Calculations on a surface Ta atom (bonded to 10 Ta, and to B and Cl of the adsorbate; 0.1 Å above the adsorbate-free surface's top heavy atom; Ta-Ta 2.77 to 3.39 Å, Ta-adsorbate B 2.23 Å, Ta-adsorbate Cl 2.54 Å) beside reacted BCl3 (split into BCl (on Ta) and 2 × Cl (on Ta)) on clean Ta(110) surface (θ = 0.81 nm⁻²) with PBEsol ΔSCF on r2SCAN+rVV10 geometries (remark: its lab check passed, but had no case like this; other products may be lower) yield a Ta 4f7/2 BE (vs. EF, one-point calibration to experiment) of 21.81 eV and a Ta 4f7/2 CLS relative to the substrate component of 0.25 eV.